Calculated properties

Task: estimate the DFT (PBEsol) result for HfV3Si8 in Amm2 (uniaxial [001] strain of -1.5%).
Answer: d_max from Hf to its first coordination shell 2.819 angstrom and strain averaged over the two transverse directions 0.406 %

Task: estimate the SevenNet-l3i5 (machine-learned potential) result for Fe2RuCd in Fm-3m.
Answer: single-crystal elastic constant C11 147.3 GPa, single-crystal elastic constant C12 150.2 GPa and single-crystal elastic constant C44 -22.91 GPa

Task: estimate the PET-MAD-S 1.6 (machine-learned potential) result for a free-standing 2D crystal of TaAsCl (εxx = +3.2%, other strain components zero, x ∥ shortest lattice vector) (remark: without LO-TO splitting).
Answer: highest Γ-point phonon frequency 290 1/cm

Q: What does DFT (r2SCAN) give for MoNi in P4/mmm (-0.8% biaxial strain in the (001) plane)?
A: The density of states within about 0.2 eV of the Fermi energy is 1.016 states/eV per atom, the average electron speed at the Fermi level is 4.067 10⁵ m/s, the strain energy is 1.881 meV/atom and the average of the two in-plane principal stresses (tension taken as positive) is -2.087 GPa.

Q: What does MACE-MPA-0 (machine-learned potential) give for ordered MgSn0.5Ge0.5O3 in Cm (biaxial ε∥ = +0.8%, (100) plane)?
A: The strain energy is 0.861 meV/atom and the average of the two in-plane principal stresses (tension taken as positive) is 1.399 GPa.

Q: What does optB88-vdW give for ordered Sn0.5Si0.5O2 in P-421m?
A: The conduction-band effective mass is 0.29 m0.

Q: What does DFT (LDA) give for m-hafnia?
A: The calculated energy gap is 3.8 eV.
Measurements on it find a band gap of 5.8 eV (monoclinic).

Q: What does DFT (PBEsol) give for Pb3Zr2TiO9 in Pm (biaxial ε∥ = -2%, (001) plane)?
A: The calculated energy gap is 2.5 eV.

Q: What does BLYP give for ordered BaZr0.5Ti0.5O3 in P4/mmm (Pmm2 starting configuration)?
A: The formation enthalpy is -3.5 eV/atom.

Q: What does PW91 give for Mg4As2S in P3m1 (P3m1 ordering, 25% unlike pairs)?
A: The cell volume per atom is 28 Å^3/atom.

Task: estimate the optB86b-vdW result for HfMoCN in P3m1 (biaxial ε∥ = -3.6%, (0001) plane).
Answer: density of states within about 0.2 eV of the Fermi energy 0.807 states/eV per atom and average electron speed at the Fermi level 2.901 10⁵ m/s

Q: What does DFT (PBEsol) give for W3Re in R-3m?
A: The calculated energy gap is 0.0 eV.
In experiments on W3Re (A15, Pm-3n), the band gap is 0 eV (a metal, no gap).

Task: estimate the HSE06@PBE result for ordered GaSe0.75S0.25 in P3m1 (uniaxial [1-100] strain of -1%).
Answer: calculated energy gap 1.7 eV

Task: estimate the DFT (r2SCAN) result for PbZnSe2 in P3m1 (remark: doubtful: it includes the strain energy of another functional's geometry).
Answer: formation enthalpy -0.6 eV/atom

Q: What does EAM (force field) give for PtCuAl4 in P4/mmm (at 6 GPa)?
A: The cell volume per atom is 16 Å^3/atom.

Task: estimate the SevenNet-l3i5 (machine-learned potential) result for PbPtBr6 in R-3m (remark: doubtful: it relaxed to a cell whose proportions differ from the given one's by over 8%).
Answer: cell volume per atom 36 Å^3/atom

Q: What does DFT (PBEsol) give for ordered EuZr0.5Ti0.5O3 in P4/mmm?
A: The formation enthalpy is -3.3 eV/atom.

Q: What does DFT (PBE) give for ordered Pd2Si0.5Ge0.5 in P-6m2?
A: The density of states within about 0.2 eV of the Fermi energy is 0.485 states/eV per atom.

Task: estimate the DFT (r2SCAN) result for delafossite LaCuO2 in R-3m (+1.5% biaxial strain in the (0001) plane).
Answer: strain energy 4.259 meV/atom and average of the two in-plane principal stresses (tension taken as positive) 2.473 GPa

Task: estimate the MACE-MPA-0 (machine-learned potential) result for Zr3Hf2O10 in C2/m.
Answer: minimum optical phonon frequency ω_min at the Γ point (imaginary modes negative) 81.49 1/cm

Q: What does revTPSS give for YSc3Al2N6 in P3m1 (P3m1 order with 8% unlike pairs) (remark: doubtful: it includes the strain energy of another functional's geometry)?
A: The formation enthalpy is -1.6 eV/atom.

Task: estimate the PET-OMat-S (machine-learned potential) result for MnFeAl2 in P4/mmm (uniaxial [100] strain of -0.5%).
Answer: cell volume per atom 12 Å^3/atom

Task: estimate the DFT (PBE) result for ordered GaAs0.6Sb0.4 in Cm (-2.25% equibiaxial strain in (001), other strain components zero).
Answer: average of the two in-plane principal stresses (tension taken as positive) -3.291 GPa

Q: What does DFT (PBEsol) give for W2MoGeSi5 in Cm (+2% biaxial strain in the (001) plane)?
A: The density of states within about 0.2 eV of the Fermi energy is 0.123 states/eV per atom, the strain energy is 17.90 meV/atom and the average of the two in-plane principal stresses (tension taken as positive) is 10.05 GPa.